Within r2SCAN + harmonic transition-state theory, an In dangling bond (backed by two P and one O) near the interface of Al2O3 on In-terminated InP(001) (0.4 Å into the InP from interface 2, the lower cation-terminated (001) face of InP against Al2O3, total charge 0, reaction: In-H → H in one of that atom's back bonds) (remark: one path at one site in one model; the bonds that change differ from those named; only H's modes are counted; no tunnelling; not checked against measurements) is found to have a forward H/D kinetic isotope effect at 125 °C of 1.7 and a forward H/D kinetic isotope effect at 400 °C of 1.5.

a silicon dangling bond back-bonded to three silicon atoms near the interface of HfO2 with Si(001) (0.6 Å into the Si from interface 1, the upper (001) face of Si against HfO2, total charge 0, reaction: Si-H + H′2 → Si-H′ + HH′) was studied in r2SCAN + harmonic transition-state theory (remark: one path at one site in one model; an end point may not be fully relaxed; more than one step, with one saddle converged; only H's modes are counted; no tunnelling; the same calculation in HSE06 missed its lab check), where its forward H/D kinetic isotope effect at 125 °C equals 3.7, its forward H/D kinetic isotope effect at 400 °C equals 2.6, its factor by which the reverse reaction is faster with hydrogen than with deuterium at 125 °C equals 3.2 and its factor by which the reverse reaction is faster with hydrogen than with deuterium at 400 °C equals 2.5.

a Ge dangling bond bonded to two Si atoms and one Ge atom near the interface between SiO2 and fully relaxed Si0.5Ge0.5(001) (1.4 Å into the Si0.5Ge0.5 from interface 1, total charge 0, reaction: Ge• + HF → Ge-F + H) was studied in r2SCAN + harmonic transition-state theory (remark: one path at one site in one model; the released atom ends up bonded, not free; only H's modes are counted; no tunnelling; not checked against measurements), where its forward H/D kinetic isotope effect at 125 °C equals 5.4, its forward H/D kinetic isotope effect at 400 °C equals 2.8, its factor by which the reverse reaction is faster with hydrogen than with deuterium at 125 °C equals 2.6 and its factor by which the reverse reaction is faster with hydrogen than with deuterium at 400 °C equals 1.9.

Within r2SCAN + harmonic transition-state theory, an O vacancy near the interface of SiO2 on polar Al0.25Ga0.75N surfaces (1.1 Å into the amorphous SiO2 from interface 2, the N face, (000-1), of Al0.25Ga0.75N against SiO2, total charge 0, reaction: Si-Si + H2 → Si-H + H-Si) (remark: one path at one site in one model; only H's modes are counted; no tunnelling; not checked against measurements) is found to have a forward H/D kinetic isotope effect at 125 °C of 1.7, a forward H/D kinetic isotope effect at 400 °C of 1.9, a factor by which the reverse reaction is faster with hydrogen than with deuterium at 125 °C of 3.0 and a factor by which the reverse reaction is faster with hydrogen than with deuterium at 400 °C of 2.1.

Within r2SCAN + harmonic transition-state theory, a Si dangling bond backed by two Si and one Ge near the SiO2/Si0.75Ge0.25(110) interface, with the Si0.75Ge0.25 strained to Si (0.8 Å into the Si0.75Ge0.25 from interface 2, total charge +1, reaction: Si-H + H on an anion → bare Si + H2) (remark: one path at one site in one model; the H2 is bound to the site; the reactants have a lower arrangement; only H's modes are counted; no tunnelling; the same calculation in HSE06 missed its lab check) is found to have a forward H/D kinetic isotope effect at 125 °C of 3.4 and a forward H/D kinetic isotope effect at 400 °C of 2.2.

host Si-O bond close to the interface of an amorphous Al2O3 film on amorphous SiO2 (0.4 Å into the amorphous Al2O3 from interface 1, total charge 0, reaction: Si-O + HF → Si-F + H-O) was studied in r2SCAN + harmonic transition-state theory (remark: one path at one site in one model; an end point may not be fully relaxed; only H's modes are counted, with one too many at the saddle; no tunnelling; not checked against measurements), where its forward H/D kinetic isotope effect at 125 °C equals 0.8, its forward H/D kinetic isotope effect at 400 °C equals 0.9, its factor by which the reverse reaction is faster with hydrogen than with deuterium at 125 °C equals 1.0 and its factor by which the reverse reaction is faster with hydrogen than with deuterium at 400 °C equals 1.0.

Within r2SCAN + harmonic transition-state theory, a C₃-back-bonded Si dangling bond near the polar-face interfaces of nitrided SiO2 with 4H-SiC (0.7 Å into the 4H-SiC from interface 1, the Si face, (0001), of 4H-SiC against nitrided SiO2, total charge 0, reaction: Si-H + HF → Si-F + H2) (remark: one path at one site in one model; only H's modes are counted; no tunnelling; not checked against measurements) is found to have a forward H/D kinetic isotope effect at 125 °C of 3.1 and a forward H/D kinetic isotope effect at 400 °C of 2.1.

Within r2SCAN + harmonic transition-state theory, a germanium dangling bond back-bonded to three germanium atoms near the interface of Al2O3 with Ge(001) (0.6 Å into the Ge from interface 2, the lower (001) face of Ge against Al2O3, total charge +1, reaction: Ge-H → bare Ge + H in a nearby bond) (remark: one path at one site in one model; a carrier stays in the bands, so the reacting atoms have another charge; only H's modes are counted; no tunnelling; not checked against measurements) is found to have a forward H/D kinetic isotope effect at 125 °C of 2.1, a forward H/D kinetic isotope effect at 400 °C of 1.7, a factor by which the reverse reaction is faster with hydrogen than with deuterium at 125 °C of 1.6 and a factor by which the reverse reaction is faster with hydrogen than with deuterium at 400 °C of 1.5.